Simulation summary

compound & symmetry & case & theory & remark & result \\
\hline
Cl interstitial in low-density amorphous InGaZnO$_4$ (5.24 g/cm³) & - & - & DFT-HSE06 & a learned potential made the glass; not checked against measurements; a lower hop is often missed; one hop doesn't show how mobile it is & standard deviation across sites of the lowest single-hop activation energy of Cl, charge -1 0.35 eV \\
CH$_3$N(CH)CH$_3$ on Al/Ru-terminated RuAl(110) & - & - & rev-vdW-DF2 & this method missed its lab check & ΔE$_{form}$ with CH$_4$, NH$_3$ and H$_2$ gases as the energy reference 2.23 eV \\
reaction 2 Ni(iPr-amd)2(g) + 7 AlI3(g) + 13/2 H2(g) → Ni2Al3(s) + 4 Al(iPr-amd)I2(g) + 13 HI(g) & - & iPr-amd: N,N'-diisopropylacetamidinate & RPBE//rev-vdW-DF2 & this method missed its lab check, putting depositions too far uphill & electronic energy change of the reaction, ΔE -0.53 eV; ΔG at 200 °C with each gas at 1 bar -1.68 eV; ΔG at 300 °C with each gas at 1 bar -1.88 eV; ΔG at 400 °C with each gas at 1 bar -2.08 eV \\
β-Si$_3$N$_4$(0001) with 6.0 NH$_2$/nm² and 6.0 NH/nm² & - & band of the antisymmetric N-H stretch of weakly hydrogen-bonded NH2 bonded to Si (one mode per cell) at the reacting site after the step N-H* + Ru(EtCp)(dmpd) → N-Ru(EtCp)* + Hdmpd (dmpd = 2,4-dimethylpentadienyl), lateral cell size 1.5 nm² & r2SCAN+rVV10 & such values missed their lab check in r2SCAN+rVV10; the product may have lower forms; rough for a hydrogen-bonded group & fundamental frequency in the Morse oscillator model 3428 cm-1 \\
gas-phase reaction between Nb(CH$_3$)$_3$Cl$_2$ and atomic Cl yielding Nb(CH$_2$)(CH$_3$)$_2$Cl$_2$ and HCl by abstraction & - & - & PW6B95-D3(BJ)//ωB97X-D3(BJ) & the same calculation in ωB97M-V missed its lab check on transition metals' reaction enthalpies; a species has a lower, rearranged form & H(products) − H(reactants) at 298 K -29.2 kJ mol⁻¹ \\
clean AlAs(001)-c(4×4)β & - & reaction PH2C(CH3)3(g) → PHC(CH3)3* + H* (dissociative adsorption) at the two atoms of one dimer (bare As and bare As), the dimer is the middle one of its block, 1.28 nm² cell & rev-vdW-DF2//r2SCAN+rVV10 & not checked against measurements & adsorption energy prior to reaction (negative values indicate binding) -0.41 eV; reaction energy referenced to the separated reactants, for the most favorable site found -0.43 eV \\
Zn$_4$SeS$_3$ & P-43m, cubic & substitutional Sn impurity at the Se site, ordered alloy & DFT-r2SCAN & the spin is unsure & m$_{loc}$(Sn), q = 0, PAW-sphere projection 0.56 μB; m$_{loc}$(Sn), q = -1, PAW-sphere projection 0.28 μB \\
BN & F-43m & Mg on B's site next to a vacancy of N, charge -1, spin 1/2, about Cs symmetry, nucleus: B with 4 N at 1.54 to 1.57 Å, 2.45 Å from the atom with the most spin, mean of 2 alike & r2SCAN on HSE06 geometries & in a test radical the isotropic part was over 25% off the all-electron value & isotropic ¹¹B hyperfine coupling constant 21.8 MHz; b(¹¹B) (A∥ = a + 2b) 2.14 MHz \\
HI adsorbed on Ru(0001) with a precoverage of 2.9 PF$_3$ nm⁻² & - & simulation cell of 1.02 nm² in the surface plane & r2SCAN+rVV10//rev-vdW-DF2 & the same calculation in rev-vdW-DF2 missed its lab check on clean surfaces & binding energy to the surface (negative if bound) -1.16 eV \\
amorphous In-Ga-Zn-O (In:Ga:Zn = 3:2:1) & - & O atom (bonded to 3 In; 3.09 Å from the defect) at an O vacancy holding two H (charge +2; as one H on metal and a hydroxyl; the missing O was bonded to 3 In and 1 Ga; nearest metals In at 2.1 Å, In at 2.2 Å, Ga at 2.4 Å, In at 2.4 Å and Ga at 3.7 Å) & HSE06 on r2SCAN geometries & such values missed their lab check; a learned potential made the glass & ¹⁷O NMR quadrupolar coupling parameter C_Q 5.60 MHz \\
amorphous phase of Hf$_2$Si$_2$O$_5$N$_2$ & - & reaction Si-O + NH3 → Si-NH2 + H-O of one molecule with one Si-O bond, at one 1.61 Å bond picked for a low product, with the attacked Si bonded to 3 O and 1 N, and the leaving O to 1 Si and 1 Hf at an angle of 97° to the bond & r2SCAN+rVV10 & barely checked against measurements; a learned potential made the glass; other bonds change too; probably about 0.2 eV too low, to judge by coupled cluster on molecules; the search is unsure in glasses with a metal; the highest of 2 saddles; includes the molecule's move from another atom, where it may react more easily & transition-state energy above the molecule's lowest state beside the bond 1.39 eV \\
zinc-blende GaAs & F-43m, cubic & Zn interstitial defect, lowest-energy structure on the migration pathway & DFT-HSE06 & a rival form or path lies close; the same calculation in r2SCAN missed its lab check & relaxation volume ΔV$_{rel}$ of the 0 charge state 18.5 Å³ \\
bare bixbyite In2O3(111) & - & etch step *OH + *OH → *O + H2O(g) (H2O forming from OH and a neighbouring OH; once the site has reacted with 2 HF), 1.78 nm² cell & rev-vdW-DF2//r2SCAN+rVV10 & not checked against measurements; the initial surface may have a lower form & E$_a$ 1.37 eV \\
amorphous phase of La$_2$Hf$_2$O$_7$ & - & reaction La-O + HF → La-F + H-O of one molecule with one La-O bond, a single bond of length 2.43 Å selected for low TS energy, target La bound to 5 O, departing O bound to 1 Hf plus 2 La at 118° and 129° from the bond & r2SCAN on r2SCAN+rVV10 geometries & the same calculation in r2SCAN+rVV10 missed its lab check on reaction energies; a learned potential made the glass; other bonds change too; the search is unsure in glasses with a metal; the molecule falls apart with no barrier; the attacked bond doesn't fully break & ΔE$_{rxn}$ (vs. free molecule + empty glass, negative = favourable) -1.73 eV \\
uncoated rutile-phase SnO$_2$(110) & - & ordered monolayer of the carboxylic acid C7H6O2 (R-COOH → RCOO* + H*, R = phenyl, H* on a surface anion), molecules packed at 2.33 per nm², 1 to a cell & optB88-vdW on rev-vdW-DF2 geometries & not checked against measurements; sensitive to the slab's thickness & per-molecule reaction energy ΔE$_r$ (from the uncoated surface and gaseous reactant, ΔE$_r$ < 0 favorable) -2.86 eV \\
pristine Mo(110) & - & band of the rock of CH3 bonded to three Mo (the lower in wavenumber of 2 such; one mode per cell) at the reacting site after the step OMe* → O* + CH3* (earlier: OMe is adsorbed alone), lateral cell size 1.1 nm² & DFT-PBEsol & not checked against measurements; the product may have lower forms & IR band intensity per simulation cell (electric field along the surface normal) 0.0 km/mol \\